r2SCAN+rVV10 run on Hg₂ZnSTe₂ (Cm, monoclinic), Cl(Te) defect (site 2 of 4), on 1 of 12 sublattice sites (remark: doubtful) finished: ΔE_sub = -0.93 eV
PBEsol run on Hf₃GeO₈ (I4̄2m, tetragonal), Si(Ge) defect, on 1 of 4 sublattice sites finished: ΔE_sub = -2.97 eV
PET-MAD-S 1.6 (machine-learned potential) run on CdHg₅Se₂Te₄ (Cm, monoclinic), neutral Hg(Se) defect (next to 4 Hg), 36-atom simulation cell, with respect to the elemental phases finished: defect formation energy = 1.54 eV
HSE06 run on Mg2Ga (R32), (10-10) surface, 9.2 Å film finished: calculated E_gap = 0.00 eV
HSE06 run on Ru₄FeIr₄ (I4/mmm, tetragonal) (remark: doubtful: it includes the strain energy of another functional's geometry) finished: E_form = 0.00 eV/atom
r2SCAN+SOC run on Pt₅Au₄ (I4/mmm, tetragonal) finished: atomic volume = 16.2 A^3/atom
r2SCAN run on YNi₃Cu₉ (P1̄, triclinic), Pd(Ni) defect (next to 8 Cu and 2 Ni), on 1 of 6 sublattice sites finished: length of lattice vector a = 4.835 angstrom, unit-cell parameter b = 6.330 angstrom, c-axis length = 6.320 angstrom, average bond length at the dopant site (10 nearest neighbors) = 2.531 angstrom, change in average atomic volume = 2.020 %
optB88-vdW run on SrBi₂Al₂O₇ (R32, rhombohedral), Si(Bi) defect, on 1 of 8 sublattice sites (remark: doubtful) finished: calculated largest energy gap near the Fermi level = 1.865 eV
PBEsol run on SrIrRh₂Ga₄ (R3̄m, rhombohedral) (remark: without LO-TO splitting) finished: highest Γ-point phonon frequency = 226 cm^-1
r2SCAN run on Pd₂CuAl(100) slab (I4/mmm, tetragonal), 6.0 Å thick film finished: work function φ = 4.60 eV
LDA run on GeAsSe (C2/m, monoclinic), 2D slab, layer count 2 finished: EA = 4.27 eV
r2SCAN+D3(BJ) run on CaMg5Y4 (P4/mmm), (101) surface, 11.1 Å film finished: surface energy per unit area = 1.15 J m⁻²
PBEsol run on potassium tribromide(010) slab (P1̄, triclinic), 12.3 Å thick film finished: ionization energy = 6.14 eV
HSE06 run on Sr₈Bi₄OF₂ (I4/mmm, tetragonal), Sn(Bi) defect (14-fold site), on 1 of 8 sublattice sites finished: calculated gap between the highest occupied and lowest unoccupied levels = 0.000 eV
optPBE-vdW run on PuOsB₄(010) slab (Cmmm, orthorhombic), 4.7 Å thick film (remark: not the ground state; doubtful: it includes the strain energy of another functional's geometry) finished: surface energy per unit area = 2.77 J m⁻²
PBEsol run on CaNiCu₄ (P6̄m2, hexagonal), neutral Niᵢ defect, 36-atom simulation cell, with respect to the elemental phases finished: defect formation energy = 1.47 eV